| Crystal | Space group | Case | Theory | Result |
|---|---|---|---|---|
| (11-20)-oriented hexagonal La3MnGaS7 surface | P63, no. 173 | terminated by La over LaS2 | r²SCAN | position of filled surface states above the valence band edge 0.21 eV; direction-averaged surface stress (tensile positive) 0.3 N/m |
| (110)-oriented tetragonal TaVO4 surface | I41md, no. 109 | terminated by 2 O over TaV | r²SCAN+U | position of filled surface states above the valence band edge 0.24 eV; direction-averaged surface stress (tensile positive) 0.7 N/m |
| Ga4SnO8 | C2/m | (20-1) surface, ending in O over Ga | r²SCAN | position of filled surface states above the valence band edge 0.94 eV; direction-averaged surface stress (tensile positive) 1.6 N/m |
| (010)-oriented triclinic SrCo2(PO4)2 surface | P-1, no. 2 | terminated by O over Co | r²SCAN+U | position of filled surface states above the valence band edge 0.35 eV; E_CBM − ESS (lowest unoccupied surface state) 0.13 eV; direction-averaged surface stress (tensile positive) -0.2 N/m |